Calculated properties

Formula  Space group  Functional  Result
titanium  #72  r²SCAN  formation energy 0.01 eV/atom
Pt₂Ag₆Au  #12  r²SCAN  absorption of a small sphere in water (400 to 700 nm) 24 μm²/μm³; absorption of a small sphere in water (700 to 1350 nm) 4.7 μm²/μm³